DFT results

crystal & space group & system & theory & result \\
\hline
tetragonal LaSbSc & No. 139 & (001) surface & PBEsol & WF 2.50 eV \\
Sc2Te5O13 & P-1 & - & HSE06 & calculated lowest direct bandgap 4.29 eV \\